Calculated properties

aluminium nitride (AlN), Li_Al center, charge 0, spin 1, about Cs symmetry, nucleus: Al with 4 N at 1.87 to 1.91 Å, 1.89 Å from the atom with the most spin, mean of 2 alike; DD-PBE0 on HSE06 geometries (remark: the isotropic part lacks core polarization); ²⁷Al isotropic hyperfine coupling constant: -13.0 MHz; ²⁷Al dipolar hyperfine coupling b (A∥ = a_iso + 2b): 0.53 MHz